Calculated properties

| Compound | Symmetry | Method | Remark | Excess enthalpy over a mechanical mixture of Pm ZnCd5Se3Te3 and Pm ZnCd5Se3S3 [meV atom⁻¹] |
|---|---|---|---|---|
| Cd5SSe3Te2Zn | Pm, #6 | DFT-r2SCAN | doubtful: it includes the strain energy of another functional's geometry | 4.072 |